Computed values

According to r2SCAN, a tellurium dopant on a bismuth site in Bi1 Cs2 Li1 (Cmcm, orthorhombic) (1 out of 8) has a substitution energy of -0.8 eV.
At the r2SCAN level, a calcium dopant on a magnesium site in magnesium sesquicarbide (C2/m, monoclinic) (1 out of 24) shows a substitution energy of -0.6 eV.
At the r²SCAN-L level, a bismuth dopant on a tin site in Pd5 Sn2 (C2/c, monoclinic) (1 out of 8) (remark: doubtful: it includes the strain energy of another functional's geometry) shows a substitution energy of 0.8 eV.
According to PBEsol, a Cu2 La3 Sn2(100) slab (Immm, orthorhombic) (film 6.6 angstroms in thickness) has an E_surf of 1.2 J/m2.
When bulk Ga2O3 (β, C2/m) is measured, the optical gap is 4.55 eV (single crystal, (010) face, UV transmission). At the HSEsol level, a Rh2O3(II)-type gallium(III) oxide(010) slab (film 10.0 angstroms in thickness) shows a theoretical band gap of 2.6 eV.
At the LDA level, a pentamagnesium digallide(001) slab (C2/c, monoclinic) (film 6.8 angstroms in thickness) shows a theoretical band gap of 0.0 eV.
According to HSE06, a neutral silver-on-calcium antisite in Ag1 Ca1 Cu1 Y1 (F-43m, cubic) (32-atom supercell) has a near-Fermi-level density of states (DOS, window half-width ≈ 0.4 eV) of 0.614 states/eV per atom.
At the PBEsol level, a neutral titanium-on-cobalt antisite in Al1 Co1 Ti2 (I4/mmm, tetragonal) (32-atom supercell) shows a near-Fermi-level density of states (DOS, window half-width ≈ 0.4 eV) of 1.063 states/eV per atom, a spin polarization near EF of 2.02 %, a net magnetic moment of the simulation cell (spin only) of 2.137 μ_B and a maximum site-projected spin moment of 0.515 μ_B.
At the PET-MAD-S 1.6+D3(BJ) (machine-learned potential) level, Ge1 Sn1 Te4 (I-4, tetragonal) shows a C44 of 19.76 GPa, a highest Gamma-point phonon wavenumber of the calculated cell of 232.8 cm^-1, a ν_VRH of 0.246, a longitudinal sound speed in the polycrystalline material of 2.508 km/s, an isotropic aggregate VS of 1.457 km/s and a θD from elastic constants of 147.1 K.
According to PBEsol, a cobalt dopant on a chromium site in Cr1 Na1 Se2 (P-3m1, trigonal) (1 out of 9) has a substitution energy of 0.9 eV.
According to PBEsol, a film, in (110) orientation, of Ir1 W1 (~8 Å thick ({100} of the parent cubic lattice), outermost Ir replaced by Co) has an E_vac − EF of 4.5 eV.
At the OFR2 level, C3 Co8 N1 (C2/m, monoclinic) (remark: doubtful: it includes the strain energy of another functional's geometry) shows a formation enthalpy of 0.0 eV/atom.
According to optB88-vdW, a Mg2 Pd3 Zn4(010) slab (C2/m, monoclinic) (film 3.9 angstroms in thickness) (remark: doubtful: it includes the strain energy of another functional's geometry) has an E_surf of 1.3 J/m2.
At the r2SCAN level, the (110) surface of Sc4HfNi5 (P4/mmm) (8.8 Å film) shows an avg. NN distance rNN of 2.568 Å, a film thickness (nucleus to nucleus) of 6.902 Å and a shortest interatomic distance of 2.508 Å.
At the r2SCAN level, Al4 In1 P1 Sb4 (I-4, tetragonal) shows a directional harmonic mean hole mass ⟨1/mh*⟩⁻¹ of 0.238 m0.
At the HISS level, a neutral aluminum-on-arsenic antisite (site 6 of 7) in Al5 As7 Ga3 Sb1 (Cm, monoclinic) (32-atom supercell) (remark: doubtful) shows a theoretical widest band gap in the vicinity of the Fermi level of 0.448 eV and a net magnetic moment of the simulation cell (spin only) of 2 μ_B.